r²SCAN+D3(BJ) gives WMoS₂Se₂ in Pm, monoclinic (-1.5% equibiaxial strain in (001)) a longest distance from W to its first shell of neighbours of 2.517 Å and a strain normal to the (001) plane of 0.850 %.
DFT-PBEsol predicts that the Ti-W compound TiW₆ in Fmmm, orthorhombic has a longest distance from W to its first shell of neighbours of 2.736 Å.
DFT-PBE predicts that TiWO₅ (titanium tungsten oxide) in Pmn2₁, orthorhombic has a longest distance from W to its first shell of neighbours of 2.182 Å.
DFT-PBEsol gives W3Mo2Si10 in C2/m (+1% uniaxial strain along [010]) a longest distance from W to its first shell of neighbours of 2.616 Å and a mean transverse strain of -0.192 %.
PBE+D3(BJ) gives WMo₃S₄Se₄ in Cm, monoclinic (uniaxial strain ε = +4.5% along [001]) a longest distance from W to its first shell of neighbours of 2.529 Å and a mean transverse strain of -0.795 %.
DFT-PBEsol predicts that TaW5Mo2 in Pm (-2% biaxial strain in the (010) plane) has a longest distance from W to its first shell of neighbours of 2.765 Å and a strain normal to the (010) plane of 1.843 %.
PBE+D3(BJ) predicts that NbWN₂Cl₂ in Cm, monoclinic (-1.2% equibiaxial strain in (100)) has a longest distance from W to its first shell of neighbours of 1.991 Å and a strain normal to the (100) plane of -0.131 %.
DFT-PBEsol gives W2MoO9 in Cmmm a longest distance from W to its first shell of neighbours of 1.907 Å.